* Ra₂CaWO₆ [Fm3̄m], temperature: 300: r2SCAN+U largest eigenvalue of κ_lat (r2SCAN+U, phonon BTE, T = 300 K) 3.78 W/m·K, average lattice thermal conductivity of the isotopically pure crystal at room temperature (BTE, r2SCAN+U) 3.81 W/m·K, four-phonon contribution to the total scattering rate of heat-carrying phonons at room temperature (BTE, r2SCAN+U) 12.6 %, r2SCAN+U BTE phonon MFP at 50% thermal conductivity accumulation at room temperature 36.5 nm, r2SCAN+U phonon thermal conductivity in the a direction at room temperature from Boltzmann transport theory 3.78 W/m·K, lattice thermal conductivity along the b axis at room temperature (BTE, r2SCAN+U) 3.78 W/m·K
* Li5Ir4F [R-3m]: r2SCAN+rVV10 magnetic moment per atom 0.00 μB/atom